Calculated properties

* tetragonal ScZrP₂ (space group I4₁/amd): HSE06 calculated band gap 0.00 eV
* GaAl3N4 (space group Pmn21): r2SCAN+D3(BJ)-ATM mean electronic relative permittivity 4.460, long-wavelength refractive index (mean over directions) 2.112